Simulation summary

With r2SCAN molecular dynamics, we obtain for the recoil ejection of TiF from the surface of bare TiN(100) + 1.4 F/nm² (T = 0 K, supercell area 0.71 nm², one trajectory following a 8.762 eV outward normal recoil of the whole TiF species, with its Ti atom 1.83 Å deeper than the topmost atom and 5 Ti–N bonds to the surface) a kinetic energy of the TiF along the normal (at 149.82 fs) of 0.34 eV.